rev-vdW-DF2 predicts that the band of the rock of CH3 bonded to three Ru (mixed with the torsion of CH3 bonded to three Ru; the higher in wavenumber of 2 such; one mode per cell) at the reacting site after the step SiMe3* → SiMe2* + Me* (earlier: SiMe3(NMe2) dissociates at its bond to NMe2) on pristine Ru(0001) slab (1.0 nm² per periodic cell) (remark: such values missed their lab check in r2SCAN+rVV10; the product may have lower forms) has a ν̃_harm of 475 cm-1.